DFT results

## antipolar orthorhombic (Pbca) HfO2 doped with 18.8 cat.% Er, charge-compensated by oxygen vacancies on 4.69% of the O sites, fully relaxed Hf26Er6O61 supercell, one special quasi-random structure
r2SCAN+rVV10 results
remark: a more distorted form of the stress-free antipolar phase is lower
average AIM (Bader) charge of Er: 2.21 e
average AIM (Bader) charge of Hf: 2.72 e
average AIM (Bader) charge of O: -1.38 e